Calculated properties

According to r²SCAN, BaMgAg₂In₂ (P3̄m1) has a reflectance dip wavelength of 570 nm and a dip reflectivity R_dip of 47 %.
According to r²SCAN, BaPt₃Al₅ (Cmcm) has a reflectance dip wavelength of 390 nm and a dip reflectivity R_dip of 39 %.
According to r²SCAN, PrRuSi₂ (P2₁/m) has a reflectance dip wavelength of 460 nm and a dip reflectivity R_dip of 41 %.
According to r²SCAN, SrRu₂Sn₂B (P4/mmm) has a reflectance dip wavelength of 560 nm and a dip reflectivity R_dip of 40 %.
According to r²SCAN, Y₄GeAs₃ (Pm3̄m) has a reflectance dip wavelength of 490 nm and a dip reflectivity R_dip of 30 %.
According to r2SCAN+U, YZn₃Mn₄O₁₂ (Im3̄) has a reflectance dip wavelength of 440 nm and a dip reflectivity R_dip of 20 %.
According to r²SCAN, Ti₄Fe₃Pt (P4/mmm) has a reflectance dip wavelength of 450 nm and a dip reflectivity R_dip of 45 %.
At the r²SCAN level, Mg₂AuGe (P4/mmm) shows a reflectance dip wavelength of 420 nm and a dip reflectivity R_dip of 50 %.
According to r²SCAN, A15 Nb3Al (Pm-3n) has a reflectance dip wavelength of 480 nm and a dip reflectivity R_dip of 52 %.
According to r²SCAN, Ba₂Pd₃CuGa₄ (P4̄m2) has a reflectance dip wavelength of 630 nm and a dip reflectivity R_dip of 67 %.
At the r²SCAN level, Mg₄NiAg₃ (P4/mmm) shows a reflectance dip wavelength of 620 nm and a dip reflectivity R_dip of 64 %.
At the r²SCAN level, SrPtSi3 (I4mm) shows a reflectance dip wavelength of 510 nm and a dip reflectivity R_dip of 42 %.